First-principles data

Calculations on a single S adatom on Au(111) with r2SCAN+rVV10 yield a minimum adatom–Au distance at the TS of the lowest-barrier hop of 2.35 Å, an adatom height at the transition state of the easiest hop, relative to the clean surface's outermost atom of 1.64 Å, a Bader charge at the saddle point for the most favorable hop of -0.34 e and a size of the adatom's Hirshfeld spin moment at the activated state of the easiest hop of 0.00 μB.